DFT results

Formula	Space group	Theory	Result
Nb2FeSi2	C2/m	r2SCAN meta-GGA	formation energy -0.56 eV per atom
LaPd5Ga2	Immm	r2SCAN meta-GGA	nearest neighbours (Pd–Ga) 2.43 Å; nearest neighbours (La–Pd) 3.27 Å
Pd2AgAu9	P4/mmm	r2SCAN meta-GGA	volume 17.0 Å³ per atom
Hf2RuAl3	R-3m	r2SCAN meta-GGA	mean Bader basin volume (Hf) 15.9 Å³; mean Bader basin volume (Ru) 30.9 Å³; mean Bader basin volume (Al) 12.4 Å³
Gd4Hf3O12	P-1	r2SCAN meta-GGA	sizes of spin moments (with spin-orbit coupling, Gd) 6.80 μB
Mg2Ag3In	C2/c	r2SCAN meta-GGA	unscreened plasma energy of free electrons 5.82 eV; least unscreened plasma energy over polarisations 5.25 eV; lowest plasmon 9.21 eV; plasmonic quality −ε1/ε2 at 633 nm 1.1; sunlight absorbed by an opaque piece 21 %; daylight through a 10 nm film 20 %
C6H9Cl3O3	P21	r²SCAN+rVV10	electron density of states mass 9.7 m_e; effective density of conduction states at 300 K 7.5e+20 per cm³; distance to the next conduction band 0.00 eV; hole mass 22 m_e; hole density of states mass 15 m_e; effective density of valence states at 300 K 1.5e+21 per cm³
Zr8Ni21	P-1	r2SCAN meta-GGA	volume 13.3 Å³ per atom
Ba6Se5S	C2/m	r²SCAN+rVV10	gap slope with pressure -38.0 meV/GPa; theoretical gap slope with log volume 1.58 eV; theoretical least direct gap slope with log volume 2.03 eV; hydrostatic bulk modulus 41.6 GPa
ZrPdCu4	F-43m	r2SCAN meta-GGA	reflectance (450 nm) 49 %; reflectance (550 nm) 53 %; reflectance (633 nm) 59 %; reflectance (650 nm) 58 %
Ti2AuC MAX phase	-	r2SCAN meta-GGA	shear modulus 67.2 GPa; Young's modulus 178 GPa; Poisson ratio 0.33; density 9.14 g/cm³; hydrostatic bulk modulus 172 GPa; universal anisotropy index 0.34
LaCuAsP	Imm2	r2SCAN meta-GGA	mean Bader charge (La) 1.63 e; mean Bader charge (Cu) 0.03 e; mean Bader charge (As) -0.76 e; mean Bader charge (P) -0.90 e
Mg4TiN4	P-1	r2SCAN meta-GGA	elastic constant (C44) 62.9 GPa; elastic constant (C55) 65.9 GPa; elastic constant (C66) 77.4 GPa; elastic constant (C14) -1.1 GPa; elastic constant (C15) -7.7 GPa; elastic constant (C16) -20.3 GPa
La3ThN4	Cmmm	r2SCAN meta-GGA	electrons per atom (filled shells, La 5d) 1.5; band centre from the Fermi level (filled shells, La 5d) -2.55 eV; electrons per atom (filled shells, La 4f) 0.2; band centre from the Fermi level (filled shells, La 4f) -2.35 eV; electrons per atom (filled shells, Th 6d) 1.8; band centre from the Fermi level (filled shells, Th 6d) -2.92 eV
ordered NiSe0.5S0.5	Cmm2	r2SCAN meta-GGA	mean Bader basin volume (Ni) 11.8 Å³; mean Bader basin volume (Se) 24.4 Å³; mean Bader basin volume (S) 21.6 Å³
HfSiSe	P4/nmm	HSE06 hybrid DFT	theoretical band gap 0.00 eV
KMnBr2F	P4/mmm	r²SCAN+U+rVV10	theoretical least direct gap 4.45 eV
Cs2GaVF6	R-3m	r²SCAN+U	net magnetic moment 0.20 μB per atom
Y4SiAsS2	P2/m	r2SCAN meta-GGA	volume 23.2 Å³ per atom
CuGeTe4	C2/m	r²SCAN+rVV10	nearest neighbours (Cu–Te) 2.68 Å; nearest neighbours (Ge–Te) 2.84 Å
Zn3TeO6	R-3	r2SCAN meta-GGA	elastic constant (C15) 37.1 GPa
Y2AgSb4	P-4m2	r²SCAN+rVV10	interband ε2 (0.5 eV) 33; interband ε2 (0.75 eV) 24; interband ε2 (1 eV) 26; interband ε2 (1.25 eV) 21; interband ε2 (1.5 eV) 12; interband ε2 (2 eV) 9.4
Tl2PbCrCl6	P-1	r²SCAN+U+rVV10	field gradient Vzz (Tl) 2.73 ×10²¹ V/m²; field gradient's asymmetry (Tl) 0.95; field gradient Vzz (Pb) -11.3 ×10²¹ V/m²; field gradient's asymmetry (Pb) 0.17; field gradient Vzz (Cr) -6.92 ×10²¹ V/m²; field gradient's asymmetry (Cr) 0.04
Y4Ir7Sn6	Im-3m	r2SCAN meta-GGA	nearest neighbours (Ir–Sn) 2.71 Å; nearest neighbours (Y–Ir) 3.09 Å